First-principles data

* wurtzite-structure Al0.75Sc0.25N with 16.7% of its cation sites occupied by Y, (0001) film, 0% biaxial strain, Al28Sc12Y8N48 SQS cell, homogeneous polarization switching via the h-BN-like structure: r2SCAN+rVV10 Ps along c (ΔP/2) 100.0 μC/cm2, mean anion shift relative to the cation sublattice 1.016 Å, effective charge per anion over the polarization reversal path -3.02 e
* cleavage of the CI–Cl bond in gas-phase CClI: ωB97M-V//ωB97X-D3(BJ) (remark: not checked against measurements) bond dissociation energy D_0 3.46 eV
* HfO2 (P42/nmc), Nb on Hf's site, in the growth that favours it most, with chemical potentials relative to the elements of -0.73 eV for Nb and -3.62 eV for Hf: r2SCAN with HSE06 band edges (remark: not checked against measurements) E_f(q = +1, EF = E_VBM) -3.63 eV, E_f(q = 0, EF = E_VBM) 0.50 eV, E_f(q = -1, EF = E_VBM) 5.03 eV, E_form (EF at midgap) -0.45 eV
* LaNiSb (P63/mmc, hexagonal), crystal structure from r2SCAN: PBEsol average Fermi velocity 3.65 ×10⁵ m/s
* silicon-I, interstitial oxygen paired with a substitutional aluminum impurity, charge -1, C1 but nearly Cs symmetry, local vibrational mode: the 2nd highest of 2: HSE06 at r2SCAN's lattice ω_harm (64-site cell, 1 k-point) 625 cm⁻¹
* alpha-germanium monotelluride (R3m, rhombohedral), silver on the germanium site: r2SCAN+rVV10 with HSE06 band edges + a hydrogenic model with r2SCAN's band mass (remark: spin-orbit coupling matters here, and is left out; less sure for a partly filled d or f shell; this method missed its lab check) E(0/-) - E_VBM 0.00 eV, E_CBM - E(0/-) 0.72 eV
* intralayer interstitial Se in free-standing monolayer PtSe2 (1T phase): r2SCAN+rVV10 (remark: depends on the cell's size; the same atoms are lower as another defect; not checked against measurements) binding energy of the free neutral atom to the sheet (positive if bound) -0.14 eV
* 3C-SiC (F-43m) with Al on 3.12% of the C sites (1.5×10²¹ cm⁻³), periodic array of neutral dopants, at the undoped r2SCAN lattice, no spin-orbit coupling: LAK on r2SCAN geometries (remark: not checked against measurements; the valence band edge is ill-defined) computed mean energy of the lowest minority-spin impurity band in the gap (above the valence band edge) 1.09 eV, computed bottom of the lowest minority-spin impurity band in the gap (above the valence band edge) 0.94 eV, computed top of the lowest minority-spin impurity band in the gap (above the valence band edge) 1.56 eV, electron occupation of the lowest spin-down (minority) impurity band in the gap 96 %, share on Al of the lowest minority-spin impurity band in the gap 21 %, contribution from atoms neighbouring the Al impurity to the lowest-lying minority-spin defect band in the gap 33 %
* CH2NH* dissociation to CHNH* + H* on Si-terminated RhSi(011), a MnP-type structure indexed with b < a < c: rev-vdW-DF2 (remark: not checked against measurements) ΔE_rxn (species adsorbed separately) 0.08 eV
* TiN(001)/a-ZrO2/TiN(001) MIM structure, O atom (bonded to 4 Zr at 2.05 to 2.50 Å; 4.4 Å into the amorphous ZrO2 from the electrode's outer plane) in a stack: r2SCAN ΔSCF (remark: atoms' shifts narrowly missed their lab check; one small model of the interface; the stack has a lower, rebuilt form; the shift's zero is unsure by a few tenths of an eV) O 1s XPS chemical shift referenced to the average binding energy of amorphous ZrO2 sites 3 to 5.5 Å from the metal -0.33 eV
* an O vacancy with added S near the interface of amorphous SiO2 on amorphous InGaZnO4 (model 2), 0.4 Å into the amorphous SiO2 from interface 1: TASK (remark: one site in one model; shallow levels aren't counted; includes a wider rearrangement of the stack) lowest-formation-energy charge state with the Fermi level at the valence band edge of amorphous InGaZnO4 3 e, stable charge q with the Fermi energy at the amorphous InGaZnO4 conduction-band edge 0.00 e
* gas-phase dissociative electron attachment e⁻ + BCl3(NCMe) → BCl2(NCMe) + Cl⁻, NCMe: acetonitrile: r2SCAN-D4//ωB97X-D3(BJ) (remark: not checked against measurements) 0 K thermochemical limit for the reaction -0.15 eV